Simulation summary

At the DFT-PBE level, AgPb(110) (No. 221) (12.9 Å thick) shows a surface formation energy of 0.39 J m-2. According to DFT (LDA), Au$_{2}$Cu(0001) (No. 164) (20.1 Å thick) has a surface formation energy of 0.93 J m-2. At the DFT (LDA) level, the (11-20) surface of Pb2SSe (R-3m) (10.8 Å film) (remark: doubtful: it includes the strain energy of another functional's geometry) shows a surface formation energy of 0.70 J m-2. At the PET-OMAD-S (machine-learned potential) level, FeB-type titanium monosilicide(001) (No. 62) (12.5 Å thick) shows a surface formation energy of 2.49 J m-2. At the MACE-MPA-0 (machine-learned potential) level, L12 TiPd$_{3}$(111) (4.5 Å thick) shows a surface formation energy of 1.40 J m-2. At the PET-MAD-S 1.6 (machine-learned potential) level, the (11-20) surface of InGaZnO4 (R3m) (6.6 Å film) shows a surface formation energy of 1.22 J m-2. According to optB86b-vdW, rock-salt rubidium hydride(110) (No. 225) (4.2 Å thick) has a surface formation energy of 0.32 J m-2. At the DFT-PBEsol level, PtSeTe(11$\bar{2}$0) (No. 156) (9.8 Å thick) shows a surface formation energy of 0.95 J m-2. According to PET-OMat-S (machine-learned potential), the (10$\bar{1}$0) face of aluminum nitride (AlN) (10.8 Å thick) has a surface formation energy of 2.16 J m-2. At the PBE+D3(BJ) level, Si$_{3}$C(11$\bar{2}$0) (No. 156) (6.8 Å thick) (remark: doubtful: it includes the strain energy of another functional's geometry) shows a surface formation energy of 0.97 J m-2. At the DFT (LDA) level, TaNbCN(11$\bar{2}$0) (No. 156) (7.5 Å thick) (remark: doubtful: it includes the strain energy of another functional's geometry) shows a surface formation energy of 3.67 J m-2. According to DFT-PBEsol, the (11$\bar{2}$0) face of lanthanum yttrium oxide (LaYO$_{3}$) (No. 156) (7.6 Å thick) has a surface formation energy of 1.15 J m-2. At the DFT (LDA) level, GaBAs$_{2}$(11$\bar{2}$0) (No. 160) (7.4 Å thick) (remark: doubtful: it includes the strain energy of another functional's geometry) shows a surface formation energy of 0.73 J m-2. At the DFT-PBEsol level, the (10-10) surface of Hf2CN (P-3m1) (10.9 Å film) (remark: doubtful: it includes the strain energy of another functional's geometry) shows a surface formation energy of 2.81 J m-2. At the PET-OMat-S (machine-learned potential) level, the (111) surface of PtAg3 (Pm-3m) (6.9 Å film) shows a surface formation energy of 0.94 J m-2. According to vdW-DF, PtPdSi$_{2}$(010) (No. 26) (18.3 Å thick) (remark: doubtful: it includes the strain energy of another functional's geometry) has a surface formation energy of 1.69 J m-2. According to MACE-MPA-0 (machine-learned potential), the (110) surface of β-cristobalite SiO2 (I-42d) (5.3 Å film) has a surface formation energy of 1.23 J m-2. Experiment gives SiO2 (phase not stated) a mean surface energy of 0.287 J/m² (surface free energy in vacuo). According to PET-OMat-S+D3(BJ) (machine-learned potential), Ga$_{3}$SbAs$_{2}$(11$\bar{2}$0) (No. 156) (4.2 Å thick) has a surface formation energy of 0.61 J m-2. According to DFT-PBEsol, the (11$\bar{2}$0) face of calcium nitride chloride (Ca$_{2}$NCl) (No. 166) (7.2 Å thick) has a surface formation energy of 0.99 J m-2. According to DFT (LDA), Z-phase NbCrN(100) (4.5 Å thick) (remark: doubtful: it includes the strain energy of another functional's geometry) has a surface formation energy of 3.48 J m-2. At the CHGNet 0.3.0 (machine-learned potential) level, the (110) face of iron antimonate (FeSbO$_{4}$) (No. 109) (7.1 Å thick) shows a surface formation energy of 0.82 J m-2. According to MS2, the (1 1 0) surface plane of NbBiTe4 (Imma) (5.7 Å thick) (remark: doubtful: it includes the strain energy of another functional's geometry) has a surface formation energy of 0.24 J m-2. At the DFT-r2SCAN level, ZrCuSiP(100) (No. 129) (3.6 Å thick) (remark: doubtful: it includes the strain energy of another functional's geometry) shows a surface formation energy of 1.67 J m-2. At the DFT (LDA) level, the (110) face of niobium phosphide (NbP) (No. 109) (8.2 Å thick) (remark: doubtful: it includes the strain energy of another functional's geometry) shows a surface formation energy of 2.64 J m-2. According to PET-OMat-S (machine-learned potential), the (010) surface of Ba2InBi (Amm2) (5.3 Å film) has a surface formation energy of 0.41 J m-2. According to DFT (LDA), the (010) surface of Ta2O5 (Pmmn) (6.5 Å film) (remark: doubtful: it includes the strain energy of another functional's geometry) has a surface formation energy of 1.06 J m-2. According to DFT-PBE, anti-CdI2-type tantalum hemicarbide(10$\bar{1}$0) (10.8 Å thick) has a surface formation energy of 3.59 J m-2. According to DFT-r2SCAN, the (10$\bar{1}$0) face of potassium hexafluoroplatinate(IV) (K$_{2}$PtF$_{6}$) (No. 164) (5.1 Å thick) (remark: doubtful: it includes the strain energy of another functional's geometry) has a surface formation energy of 0.25 J m-2. At the DFT-PBEsol level, the (11-20) surface of α-NiS (P63/mmc) (3.4 Å film) shows a surface formation energy of 0.29 J m-2. According to PW91, BiCuSeO(100) (No. 129) (7.7 Å thick) (remark: doubtful: it includes the strain energy of another functional's geometry) has a surface formation energy of 0.38 J m-2. According to MACE-MPA-0+D3(BJ) (machine-learned potential), the (100) surface of HfZrO4 (Cmmm) (10.3 Å film) has a surface formation energy of 1.27 J m-2. According to DFT-PBEsol, LuAgSe$_{2}$(001) (No. 19) (20.1 Å thick) has a surface formation energy of 0.53 J m-2.